{"formula": "rhombohedral RbLaO2(10-14)/cubic ZnSe(110) interface", "xc": "r2SCAN+rVV10", "work of interfacial separation [J/m2]": 0.512, "closest atomic contact across the interface [Å]": 1.88, "interfacial dipole [eV]": -1.73}
{"formula": "tetragonal SnO(001)/orthorhombic Pb2OClF(010) interface", "xc": "r2SCAN+rVV10", "work of interfacial separation [J/m2]": 0.208, "closest atomic contact across the interface [Å]": 3.12, "interfacial dipole [eV]": -0.0600}
{"formula": "fluorite-type NiSi2(110)/cubic ZnS(110) interface", "xc": "r2SCAN+rVV10", "remark": "this method failed a lab check: work of separation", "work of interfacial separation [J/m2]": 0.838}
{"formula": "hexagonal TaS2(0001)/orthorhombic BaGeO3(001) interface", "xc": "r2SCAN+rVV10", "remark": "this method failed a lab check: work of separation", "work of interfacial separation [J/m2]": 0.341}
{"formula": "cubic NaCl(110)/orthorhombic LaGaO3(100) interface", "xc": "r2SCAN+rVV10", "work of interfacial separation [J/m2]": 0.964, "closest atomic contact across the interface [Å]": 2.30, "interfacial dipole [eV]": -0.185}
{"formula": "Pa-3 CoS2(100) on Ibam Na3AgO2(001)", "xc": "r2SCAN+rVV10", "remark": "this method failed a lab check: work of separation", "work of interfacial separation [J/m2]": 0.453}
{"formula": "cubic CaS(100)/monoclinic Ba2ZnO3(001) interface", "xc": "r2SCAN+rVV10", "work of interfacial separation [J/m2]": 0.717, "closest atomic contact across the interface [Å]": 2.24, "interfacial dipole [eV]": 0.808}
{"formula": "cubic SrS(100)/cubic InP(110) interface, fit 2", "xc": "r2SCAN+rVV10", "work of interfacial separation [J/m2]": 0.371, "closest atomic contact across the interface [Å]": 2.72, "interfacial dipole [eV]": -0.941}
{"formula": "P3m1 CuScS2(11-20) on P4/nmm ThOS(001)", "xc": "r2SCAN+rVV10", "work of interfacial separation [J/m2]": 0.486, "closest atomic contact across the interface [Å]": 2.41, "interfacial dipole [eV]": -0.124}
{"formula": "P63mc CdSe(10-10) on P63/mmc MoS2(0001)", "xc": "r2SCAN+rVV10", "work of interfacial separation [J/m2]": 0.255, "closest atomic contact across the interface [Å]": 3.32, "interfacial dipole [eV]": 0.0967}
{"formula": "tetragonal Sn(110)/hexagonal Ru(10-11) interface", "xc": "r2SCAN+rVV10", "work of interfacial separation [J/m2]": 3.36, "closest atomic contact across the interface [Å]": 2.58, "contact potential [eV]": -0.473}
{"formula": "P42/mnm TaO2(100) on I-43d Bi4Si3O12(110)", "xc": "r2SCAN+rVV10", "remark": "this method failed a lab check: work of separation", "work of interfacial separation [J/m2]": 0.871}
{"formula": "hexagonal Ni3N(0001)/rhombohedral NaHoS2(0001) interface", "xc": "r2SCAN+rVV10", "remark": "this method failed a lab check: work of separation", "work of interfacial separation [J/m2]": 0.456}
{"formula": "orthorhombic Sr2Ge(001)/orthorhombic CaTiO3(010) interface", "xc": "r2SCAN+rVV10", "work of interfacial separation [J/m2]": 1.44, "closest atomic contact across the interface [Å]": 2.41, "interfacial dipole [eV]": -1.31}
{"formula": "R-3m NaErS2(0001) on P63/mmc MoTe2(0001)", "xc": "r2SCAN+rVV10", "work of interfacial separation [J/m2]": 0.263, "closest atomic contact across the interface [Å]": 3.02, "interfacial dipole [eV]": -0.565}
{"formula": "rhombohedral SrSn2As2(0001)/hexagonal Hf(0001) interface", "xc": "r2SCAN+rVV10", "work of interfacial separation [J/m2]": 1.55, "closest atomic contact across the interface [Å]": 2.87, "contact potential [eV]": -0.895}
{"formula": "orthorhombic AlInN2(110) [wurtzite (10-10)]/orthorhombic BaPdS2(010) interface, fit 2", "xc": "r2SCAN+rVV10", "work of interfacial separation [J/m2]": 1.60, "closest atomic contact across the interface [Å]": 2.52, "interfacial dipole [eV]": 1.83}
{"formula": "orthorhombic GeAsSe(001)/cubic PbSe(100) interface", "xc": "r2SCAN+rVV10", "work of interfacial separation [J/m2]": 0.338, "closest atomic contact across the interface [Å]": 3.40, "interfacial dipole [eV]": 0.00949}
{"formula": "P63/mmc Zr2InN(0001) on Im-3m W(111)", "xc": "r2SCAN+rVV10", "work of interfacial separation [J/m2]": 4.09, "closest atomic contact across the interface [Å]": 2.62, "contact potential [eV]": 0.383}
{"formula": "Co(0001)/LaScO3(100) (orthorhombic perovskite type) interface", "xc": "r2SCAN+rVV10", "remark": "this method failed a lab check: a work of adhesion's change between two substrates", "work of separation (WoS) [J/m2]": 1.47, "adhesion energy Wad (capped at twice the metal's surface energy) [J/m2]": 1.47, "θc [°]": 115}
{"formula": "tetragonal FeGa3(001)/tetragonal Cu2CdSiTe4(001) interface", "xc": "r2SCAN+rVV10", "work of interfacial separation [J/m2]": 1.06, "closest atomic contact across the interface [Å]": 2.44, "interfacial dipole [eV]": 0.250}
{"formula": "tetragonal ThOTe(001)/orthorhombic CsPbBr3(010) interface", "xc": "r2SCAN+rVV10", "work of interfacial separation [J/m2]": 0.313, "closest atomic contact across the interface [Å]": 3.31, "interfacial dipole [eV]": -0.373}
{"formula": "R-3m RbLaO2(0001) on F-43m BAs(111)A, fit 3", "xc": "r2SCAN+rVV10", "work of interfacial separation [J/m2]": 0.248, "closest atomic contact across the interface [Å]": 3.45, "interfacial dipole [eV]": -2.72}
{"formula": "Pm-3m LaPd3(111) on P6/mmm YCu5(0001)", "xc": "r2SCAN+rVV10", "work of interfacial separation [J/m2]": 3.07, "closest atomic contact across the interface [Å]": 2.63, "contact potential [eV]": -1.08}